r2SCAN+rVV10 predicts that C8H11Cl2O2PPd in P-1 has a Pd 4d orbital occupancy per atom of 8.9, a DOS-weighted average of E − E<sub>VBM</sub> over occupied Pd 4d states of -1.78 eV, a H 1s orbital occupancy per atom of 0.7, a DOS-weighted average of E − E<sub>VBM</sub> over occupied H 1s states of -5.11 eV, a C 2p orbital occupancy per atom of 2.9 and a DOS-weighted average of E − E<sub>VBM</sub> over occupied C 2p states of -4.54 eV.